With HISS, we obtain for a regular Si-O bond near the interface of HfO2/SiO2 on Si0.75Ge0.25(001) strained to Si (0.5 Å into the amorphous SiO2 from interface 1, the upper (001) face of Si0.75Ge0.25 against SiO2, total charge 0, reaction: Si-O + NH3 → Si-NH2 + H-O) (remark: one path at one site in one model; may include a change elsewhere in the stack; not checked against measurements) an initial-state energy, EIS, with the lone neutral site and NH3 in the gas phase as the energy zero of -1.82 eV and an ETS relative to neutral site + NH3(g) of 1.32 eV.